Calculated properties

Q: What does ωB97M-V//ωB97X-D3(BJ) give for the gas-phase dissociation Co(O)H2 → Co(O)H + H (remark: not checked against measurements; the double hybrid and the other functionals disagree; a species has a lower, rearranged form; the neutral has a lower form)?
A: The bond dissociation energy at 0 K is 1.38 eV.

Task: estimate the HSE06 result for a C atom (bonded to 4 Si at 1.86 to 1.91 Å; 2.2 Å from the defect's centre; 3.8 Å into the 4H-SiC from the interface at the Si face (0001) of 4H-SiC) at interstitial H (charge -1; 2.5 Å into the 4H-SiC from the interface at the Si face (0001) of 4H-SiC) in a stack of 4H-SiC slab with SiO2-covered polar surfaces (remark: one small model of the interface).
Answer: intrinsic-atomic-orbital (IAO) charge of C (ground state) -1.06 e

Q: What does r2SCAN give for Be(i) diffusion in InGaZnO4 [P2/m, no. 10] (with its cations ordered, path: the lowest for long-range travel along one line, charge +2) (remark: a rival form or path lies close; not checked against measurements)?
A: The migration volume (positive if pressure raises the barrier) is 2.5 Å³, the slope of the migration barrier with tensile biaxial strain in the (001) plane is -132 meV/% and the slope of the migration barrier with tensile strain under uniaxial stress along [100] is -45 meV/%.

Task: estimate the DD-PBE0 on r²SCAN+rVV10 geometries result for NaCl-type MgO with 4 Be substituted for Mg per 16 formula units (one quasi-random cell, stress-free, space group P1) (remark: not checked against measurements).
Answer: computed band gap 7.90 eV

Q: What does r²SCAN+rVV10 give for N-doped Pca2₁ ZrO2 with N substituting on 3.12% of the anion sublattice and compensating O vacancies on 1.56% of O sites ((001) film at +2% biaxial strain, Zr32O61N2 cell) (remark: not checked against measurements)?
A: The lattice constant a is 5.372 Å, the lattice constant b is 5.166 Å and the lattice constant c is 5.043 Å.

Q: What does ωB97M-V//r²SCAN+rVV10 give for the reaction N-H* + Ru(tmm)(CO)3 → N-Ru(CO)3(tmm·H)* (Ru(tmm)(CO)3 = tricarbonyl(trimethylenemethane)ruthenium) at a full inhibitor layer of dichlorodimethylsilane (bound by SiMe2Cl2 + H* → SiC2H6Cl* + HCl; 2.6 per nm²), less one molecule per cell, on amorphous Si3N4 with 4.3 NH2 and 4.3 NH per nm² (1.16 nm² cell) (remark: not checked against measurements; its edge-sharing tetrahedra may be unusually reactive; one patch of a glass that a learned potential made; the slab has a lower form)?
A: The reaction energy (from the separated reactants to the adsorbed products) is -0.09 eV.

Task: estimate the rev-vdW-DF2 result for an adsorbed H atom on the Si-terminated tetragonal MoSi2(112) surface precovered with 14.5 Si atoms/nm² (1.24 nm² cell) (remark: the layer is metastable).
Answer: net Bader charge on the adsorbate -0.63 e, work function change on adsorption -0.01 eV and highest harmonic wavenumber of the adsorbate 2053 cm-1

Q: What does rev-vdW-DF2 give for Al(CH3)2Cp adsorbed on Al-terminated RuAl(100)?
A: The zero-point energy change on adsorption is -0.05 eV, the net Bader charge on the adsorbate is -1.65 e, the work function change on adsorption (one adsorbate per 1.07 nm²) is 0.16 eV and the highest harmonic wavenumber of the adsorbate is 3082 cm-1.